{"formula": "Ba3Zn2Ga", "sg": "C2/c", "xc": "DFT-r2SCAN", "cell volume per atom [A^3/atom]": 34}
{"formula": "half-Heusler MnPtSn", "sg": "F-43m", "xc": "DFT-r2SCAN", "compression modulus [GPa]": 115}
{"formula": "triclinic K2Ca4USi4O16", "sg": "P-1", "xc": "DFT-HSE06", "calculated bandgap energy [eV]": 4.0}
{"formula": "monoclinic KCo(C2H8N2)(CO3)2·H2O", "sg": "P2/c", "case": "(0 0 1) surface, no spin", "xc": "r²SCAN+U+rVV10", "surface energy per unit area [J/m^2]": 0.3}
{"formula": "cubic PtGeTe", "sg": "P213", "xc": "r²SCAN+rVV10", "cell volume per atom [A^3/atom]": 21}
{"formula": "hexagonal ScWSi", "sg": "P-62m", "case": "(10-11) surface", "xc": "DFT (LDA)", "surface energy per unit area [J/m^2]": 2.3}
{"formula": "MgB2C2", "sg": "Ibam", "xc": "DFT-r2SCAN", "magnetization M [Bohr magnetons per atom]": 0.0}
{"formula": "YPtBi", "sg": "F-43m", "xc": "HSE06 with spin-orbit coupling", "calculated bandgap energy [eV]": 0.0}
{"formula": "trigonal AcPtI", "sg": "P-3m1", "xc": "DFT-HSE06", "calculated direct band gap [eV]": 1.18}
{"formula": "orthorhombic Nb2Pd", "sg": "Fmmm", "xc": "DFT-r2SCAN", "magnetization M [Bohr magnetons per atom]": 0.0}
{"formula": "ScNbC2", "sg": "R-3m", "xc": "DFT-r2SCAN", "minimum plasma frequency over all directions [eV]": 3.35, "maximum directional plasma frequency ωp,max [eV]": 3.54, "plasma frequency along the a axis [eV]": 3.54, "b-axis plasma frequency [eV]": 3.54, "plasma energy along the c direction [eV]": 3.35, "rms Fermi velocity [10⁵ m/s]": 6.51}
{"formula": "trigonal SrMg2As2", "sg": "P-3m1", "case": "(10-11) surface", "xc": "r²SCAN+rVV10", "ionisation energy [eV]": 4.0}
{"formula": "cubic Sc2OsRh", "sg": "Fm-3m", "xc": "DFT-PBEsol", "modulus of elasticity in shear [GPa]": 76, "elastic modulus (E) [GPa]": 198}
{"formula": "V16CSe15", "sg": "Fmm2", "xc": "DFT-r2SCAN", "cell volume per atom [A^3/atom]": 18}
{"formula": "rhombohedral BaPb3Te4", "sg": "R-3m", "xc": "r²SCAN+rVV10", "compression modulus [GPa]": 41}
{"formula": "trigonal Y4ZrSi3", "sg": "P-31m", "xc": "DFT-r2SCAN", "formation energy per atom [eV per atom]": -0.8}
{"formula": "LaAg3Sn2", "sg": "C2/m", "xc": "r²SCAN+rVV10", "mass density [g/cc]": 8.53, "ΔE vs. competing phases [meV per atom]": 36, "energy of cohesion [eV per atom]": 3.82, "DOS at the Fermi level [per eV per atom]": 0.29}
{"formula": "monoclinic GaTa3O9", "sg": "C2/c", "xc": "DFT-HSE06", "formation energy per atom [eV per atom]": -2.6}
{"formula": "hexagonal La2Zn6Si3", "sg": "P-62m", "xc": "DFT-r2SCAN", "formation energy per atom [eV per atom]": -0.5}
{"formula": "orthorhombic GdHgCd2", "sg": "Cmcm", "xc": "DFT-r2SCAN", "cell volume per atom [A^3/atom]": 24}
{"formula": "orthorhombic YMg2Pt", "sg": "Cmcm", "xc": "r²SCAN+rVV10, with faces that a learned potential relaxed and DFT didn't", "5 nm particle formation energy from slabs optimized with a machine learning potential rather than DFT [eV per atom]": -0.537}
{"formula": "rhombohedral Sb2Se2S", "sg": "R-3m", "case": "zirconium dopant on an antimony site (ZrSb)", "xc": "a hydrogen-like model (on r²SCAN+rVV10's band mass)", "remark": "a hydrogen-like estimate", "deepest defect transition level, from the nearer of the VBM and CBM [eV]": 0.00, "ionisation energy ΔED of the zirconium donor [eV]": 0.00}
{"formula": "Fe3GaAl2", "sg": "Pmmm", "case": "(110) surface", "xc": "RPBE", "RPBE adsorption energy of N [eV]": -0.53}
{"formula": "BaCu6P2", "sg": "P4/mmm", "xc": "DFT-r2SCAN", "modulus of elasticity in shear [GPa]": 33, "elastic modulus (E) [GPa]": 87}